According to PBE, neutral interstitial Sn (Sn_i) in tetragonal strontium tin phosphide (SrSnP) [P4/nmm] (24-atom host supercell) has a density of states within about 0.4 eV of the Fermi energy of 0.233 states/eV per atom.
According to PBE, neutral interstitial H (H_i) in tetragonal iridium oxide [P42/mnm] (biaxially strained by +0.75% in the (001) plane, cell of 24 atoms) has a density of states within about 0.4 eV of the Fermi energy of 0.444 states/eV per atom.
At the optB88-vdW level, a neutral vacancy on the C sublattice (V_C) in α-tantalum hemicarbide [P-3m1] (27-atom host supercell) shows a density of states within about 0.4 eV of the Fermi energy of 0.406 states/eV per atom.
At the AM05 level, trigonal tantalum niobium carbide (TaNbC) [P3m1] shows a density of states within about 0.4 eV of the Fermi energy of 0.370 states/eV per atom.